First-principles data

We ran RPBE//r2SCAN+rVV10 on the reaction HI(g) → I(surface) + 1/2 H2(g) on I-adsorbed Ge(100) (θ = 9.4 I/nm², clean starting surface: p(2×2), buckled dimers) (1.28 nm² supercell) (remark: r2SCAN+rVV10 missed its lab check on metals; a rebuilt layer, which a real surface needn't reach) and found that its average reaction energy from zero to this coverage is -0.61 eV. We ran r2SCAN+rVV10 on the reaction O(surface) + 1/2 S2(g) → S(surface) + 1/2 O2(g) on S-substituted MgO(100) (5.7 O per nm² replaced, starting from the bare surface) (1.41 nm² supercell) (remark: not checked against measurements; a rebuilt layer, which a real surface needn't reach) and found that its average reaction energy from zero to this coverage is 2.39 eV. When the reaction H2O(g) → O(surface) + H2(g) on initially bare Ir(111), after adsorbing 15.7 O per nm² (0.76 nm² cell) is calculated with RPBE//r2SCAN+rVV10 (remark: r2SCAN+rVV10 missed its lab check; a rebuilt layer, which a real surface needn't reach), the average reaction energy from zero to this coverage is 1.59 eV. We ran r2SCAN+rVV10 on the reaction HCl(g) → HCl(surface, split or whole) on GaN(0001) after 1.9 HCl per nm² adsorb on a surface having three Ga–NH2 and one Ga–NH3 per four top-layer Ga atoms (1.05 nm² supercell) (remark: not checked against measurements; a rebuilt layer, which a real surface needn't reach; the polar slab has an unscreened field) and found that its average reaction energy from zero to this coverage is -1.59 eV and its incremental reaction energy, averaged from 1.0 per nm² up to this coverage is -1.70 eV. We ran r2SCAN+rVV10 on the reaction 1/2 N2(g) → N(surface) on initially bare Nb(110), after adsorbing 4.3 N per nm² (0.92 nm² cell) (remark: this method missed its lab check) and found that its average reaction energy from zero to this coverage is -3.08 eV and its incremental reaction energy, averaged from 3.3 per nm² up to this coverage is -2.96 eV. When the reaction N(surface) + 3 HF(g) → 3 F(surface) + NH3(g) on rearranged form of amorphous Si3N4 with F and NH, after replacing 5.2 N per nm² by 3 F each (1.16 nm² cell) is calculated with HSE06//r2SCAN+rVV10 (remark: not checked against measurements; a rebuilt layer, which a real surface needn't reach; its edge-sharing tetrahedra may be unusually reactive; one patch of a glass that a learned potential made), the average reaction energy from zero to this coverage is -3.42 eV and the incremental reaction energy, averaged from 3.4 per nm² up to this coverage is -3.14 eV. We ran RPBE//r2SCAN+rVV10 on the reaction HCl(g) → Cl(surface) + 1/2 H2(g) on originally adsorbate-free Si(111) in the (2×2) adatom/rest-atom reconstruction, with 1.3 Cl nm⁻² added by adsorption (1.53 nm² supercell) (remark: r2SCAN+rVV10 missed its lab check on metals) and found that its average reaction energy from zero to this coverage is -1.37 eV. When the reaction S(g) → S(surface) on S adsorbed on clean Au(100), coverage 8.9 nm⁻² (1.34 nm² supercell) is calculated with RPBE//r2SCAN+rVV10 (remark: r2SCAN+rVV10 missed its lab check; a rebuilt layer, which a real surface needn't reach), the average reaction energy from zero to this coverage is -2.93 eV. We ran r2SCAN+rVV10 on the reaction O(surface) + F2(g) → 2 F(surface) + 1/2 O2(g) on bare ZrO2(001) (monoclinic, rearranged, 5.6 O replaced per nm², 2 F added per O removed) (1.07 nm² supercell) (remark: not checked against measurements) and found that its average reaction energy from zero to this coverage is -5.58 eV. When the reaction 1/2 H2(g) → H(surface) on initially bare 4H-SiC(11-20) after adsorption of 22.4 H per nm² (1.07 nm² supercell) is calculated with r2SCAN+rVV10 (remark: this method missed its lab check on metals; a rebuilt layer, which a real surface needn't reach), the average reaction energy from zero to this coverage is -0.83 eV and the incremental reaction energy, averaged from 18.7 per nm² up to this coverage is 0.08 eV. When the reaction H(g) → H(surface) on rutile SnO2(110), initially bare, after 9.3 H per nm² were adsorbed (1.29 nm² supercell) is calculated with HSE06//r2SCAN+rVV10 (remark: not checked against measurements; a rebuilt layer, which a real surface needn't reach; sensitive to the slab's thickness), the average reaction energy from zero to this coverage is -2.92 eV. When the reaction 1/2 N2(g) → N(surface) on N adsorbed on clean Rh(111), coverage 12.1 nm⁻² (0.75 nm² supercell) is calculated with r2SCAN+rVV10 (remark: this method missed its lab check; a rebuilt layer, which a real surface needn't reach; r2SCAN+rVV10's magnetism here may be an artefact), the average reaction energy from zero to this coverage is 0.23 eV and the incremental reaction energy, averaged from 8.0 per nm² up to this coverage is 0.89 eV.